{"formula": "F/NH-terminated a-Si₃N₄ (4.3 F/nm², 4.3 NH/nm²)", "case": "etch step (*N)3SiF + HF(g) + NH3(g) → (*N)2SiF2 + *NH + NH3(g) (HF breaking the Si-N back bond, with NH3 as the proton's relay), reacting Si: initial d(Si-F) = 1.58 Å, d(Si-N) = 1.73, 1.77, 1.80 Å, 1.80 Å bond broken, 1.16 nm² supercell", "xc": "r²SCAN+rVV10", "remark": "this method missed its lab check on barriers; a barrierless path may exist; a higher saddle may lie on the way; a lower path may exist; its edge-sharing tetrahedra may be unusually reactive; one patch of a glass that a learned potential made; one site of one small amorphous model; the saddle covers only a later part of the step; the surface is metastable, as it has a lower form", "ΔE‡ relative to the initial state of the path [eV]": 2.71, "saddle-point energy relative to the separated-reactant asymptote [eV]": 0.68}
{"formula": "hydroxylated m-HfO₂(001) (7.6 bridging OH nm⁻²)", "case": "reaction O-H* + SiH2(NEt2)2 → O-SiH2(NEt2)* + HNEt2 (first ligand exchange), A_cell = 1.06 nm²", "xc": "HSE06-D3(BJ)//r²SCAN+rVV10", "remark": "r2SCAN+rVV10 missed its lab check on barriers; crowded by its periodic images", "Ea as the largest rise from a minimum to a saddle point [eV]": 0.09, "saddle-point energy relative to the reactant asymptote [eV]": -1.27, "reverse barrier (from the adsorbed state) [eV]": 0.49}
{"formula": "Ge(100)-(2×1), with one Br on each dimer atom", "case": "etch step (*Ge)2(*GeBr)GeBr + HF(g) → (*Ge)2(*GeBr)GeF + HBr(g) (HF replacing Br), 1.28 nm² cell", "xc": "HSE06-D3(BJ)//r²SCAN+rVV10 with a CCSD(T) cluster correction", "remark": "r2SCAN+rVV10 missed its lab check on barriers", "intrinsic activation barrier (referenced to the adsorbed reactants) [eV]": 1.44, "saddle-point energy relative to the separated-reactant asymptote [eV]": 1.30, "reverse activation barrier with respect to the adsorbed final state [eV]": 0.88, "effective activation energy Ea,eff (largest rise from any state to any subsequent state, desorption included) [eV]": 1.44}
{"formula": "low-cristobalite SiO₂(101) carrying 4.9 single (Q³) SiOH groups per 100 Å²", "case": "reaction O-GaMe2* + N2O → O-GaMe(OMe)* + N2 (oxidant's insertion; following O-H* + GaMe3 → O-GaMe2* + CH4; the grafted Ga is bonded to one O and one OH of the surface), A_cell = 1.63 nm²", "xc": "HSE06-D3(BJ)//r²SCAN+rVV10", "remark": "not checked against measurements", "transition-state energy above the adsorbed reactants [eV]": 2.31, "saddle-point energy relative to the reactant asymptote [eV]": 2.06, "reverse activation barrier Ea,r with respect to the adsorbed products [eV]": 5.10, "overall ΔE‡ including the desorption step (greatest rise from any state to any that follows it) [eV]": 2.31}
{"formula": "hydroxylated α-Al₂O₃(0001) with 15.3 bridging OH/nm²", "case": "reaction O-H* + (O)2SiHCl* → (O)3SiH* + HCl (later ligand exchange; following O-H* + SiHCl3 → O-SiHCl2* + HCl and then O-H* + O-SiHCl2* → (O)2SiHCl* + HCl; the grafted Si is bonded to two O of the surface), in-plane supercell area 1.37 nm²", "xc": "rev-vdW-DF2//r²SCAN+rVV10", "remark": "r2SCAN+rVV10 missed its lab check on barriers; the saddle covers only part of the step", "activation energy [eV]": 0.69, "Ea,overall incl. desorption (largest energy increase from any state to a later one) [eV]": 0.81}
{"formula": "Si(110) surface with each topmost Si atom bonded to one H atom", "case": "etch step (*Si)(*SiH)2Si• + BCl3(g) → (*Si)(*SiH)2SiCl + BCl2(g) (the dangling bond taking Cl from BCl3), A_cell = 1.25 nm²", "xc": "HSE06-D3(BJ)//r²SCAN+rVV10 with a CCSD(T) cluster correction", "remark": "this method missed its lab check on barriers; semilocal DFT tends to lower or remove radicals' barriers", "intrinsic activation barrier (referenced to the adsorbed reactants) [eV]": 1.14, "saddle-point energy relative to the separated-reactant asymptote [eV]": 0.82, "reverse activation barrier with respect to the adsorbed final state [eV]": 0.22, "effective activation energy Ea,eff (largest rise from any state to any subsequent state, desorption included) [eV]": 1.18}
{"formula": "Ge(001) surface with a 2×1 surface unit cell and H termination", "case": "reaction Si2H6(g) + H* → SiH3* + SiH4(g) (exchange with a surface group; the molecule's Si atom gives one of its own H atoms to the leaving group, and takes the surface's) at a surface Sn atom next to Ge, in-plane supercell area 2.56 nm²", "xc": "r²SCAN+rVV10", "remark": "not checked against measurements", "transition-state energy relative to the adsorbed state [eV]": 1.85, "ΔETS with reactants at infinite separation as reference [eV]": 1.50, "Eb,rev referenced to the adsorbed products [eV]": 2.15, "Ea,overall incl. desorption (largest energy increase from any state to a later one) [eV]": 1.85}
{"formula": "H-saturated 4H-SiC(0001̄), where each top C atom holds one H", "case": "etch step (*Si)2CH2 → the surface without it + CH2(g) (CH2 leaving; once the site has reacted with 1 H2), 0.98 nm² slab cell", "xc": "rev-vdW-DF2//r²SCAN+rVV10", "remark": "r2SCAN+rVV10 missed its lab check on barriers; a spin crossing wasn't calculated; no saddle was found; on the hexagonally stacked one of this polytype's two terraces", "activation energy [eV]": 4.55}